First-principles data

Fe3Co2Ni [P3m1, No. 156], (11-20)-oriented surface, 6.1 Å slab by PBEsol (remark: not the ground state) → density of states within about 0.2 eV of the Fermi level 1.150 states/eV per atom, spin polarisation near the Fermi level -57.95 %, largest spin moment on one atom 2.944 μB
ScNbCo2Sb2 [Pmn2_1, No. 31], neutral point defect Sc(Nb), supercell of 24 atoms by HSE06 → calculated gap between filled and empty levels 0.423 eV, largest spin moment on one atom 1.193 μB
Cu6SnO8 [Fm-3m, No. 225], neutral point defect Sn(Cu), supercell of 30 atoms by PBEsol → density of states within about 0.4 eV of the Fermi level 0.435 states/eV per atom
Mn3Ga2Al2 [C2/m], (100) surface, 8.1 Å film by HSE06 → work function 4.58 eV
Fr12Ga17Sn [Cm, No. 8] by r2SCAN → lattice constant a 9.016 Å, lattice constant b 17.27 Å, lattice constant c 14.14 Å
BaPb4Se5 [Immm, No. 71] by PBEsol → calculated smallest direct gap 0.926 eV
AgInSeTe [R3m, No. 160], (11-20)-oriented surface, 8.9 Å slab by HSE06 → calculated smallest direct gap 1.039 eV
Hf2TiTe6, neutral point defect V(Te) (next to 3 Hf) in a sheet, supercell of 27 atoms by HSE06 → density of states within about 0.4 eV of the Fermi level 0.381 states/eV per atom
Ca3Cu4 [R-3, No. 148], point defect Au(Cu) (site 1 of 3), 1/16 substitution by r2SCAN → substitution energy -1.56 eV
Ba2LaO3, (001) film, about 12 Å thick (on the ordered crystal's own axes) by PBEsol → calculated band gap 0.00 eV
MgGeAs2 [I-42d], V substituting for Ge, 1 in 8 by PBEsol → net spin moment of the cell 1 μB, largest spin moment on one atom 0.943 μB
perovskite ScCrO3, (001)-oriented surface, 7.5 Å slab by r2SCAN (remark: not the ground state) → ionization potential 4.98 eV